Calculated properties

| compound | case | method | remark | result |
|---|---|---|---|---|
| surface-fluorinated rutile-type SnO2(110) with an areal F density of 9.3 nm⁻² | reaction Sn(C2H5)2* + 2 F* → Sn vacancy + SnF2(C2H5)2(g) at a top Sn atom (originally bonded to 5 O and 1 F), surface area of 1.29 nm² per cell | HSE06-D3(BJ)//r2SCAN+rVV10 | not checked against measurements; a state may be metastable; sensitive to the slab's thickness | desorption energy (E_des) of the etch product 3.04 eV |
| the reaction CH2CCHCHCHCHCC* → CCHCHCHCHCC* + CH2* on Al/Cu-terminated θ-CuAl2(101) | - | optB88-vdW//rev-vdW-DF2 | not checked against measurements | surface reaction energy ΔE, each adsorbate in its own cell 0.58 eV |